Task: estimate the r²SCAN molecular dynamics result for one impact of a neutral 25 eV Ar atom on Si(100)-(2×1), with one Cl on each dimer atom, after 3.4 exchanges per nm² of Cl for F (incident along the normal, on a line that passes 1.55 Å from F 1.5 Å above the top and 1.89 Å from Si at the top, slab at 0 K) (remark: not checked against measurements; one trajectory, not a mean).
Answer: kinetic energy of the reflected Ar 1.16 eV, share of its energy that the reflected Ar keeps 4.6 %, exit angle of the reflected Ar (from the normal) 14 degrees and scattering angle of the reflected Ar (from its incident direction) 166 degrees

Task: estimate the r²SCAN molecular dynamics result for one impact of a neutral 35 eV Ar atom on Cu(111) without adsorbates (incident along the normal, aimed at a point 0.1 Å from the middle of the widest gap between the top atoms, on a line that passes 1.36 Å from Cu at the top and 1.47 Å from Cu at the top, slab at 0 K) (remark: one trajectory, not a mean).
Answer: kinetic energy of the reflected Ar 2.39 eV, share of its energy that the reflected Ar keeps 6.8 %, exit angle of the reflected Ar (from the normal) 1 degrees and scattering angle of the reflected Ar (from its incident direction) 179 degrees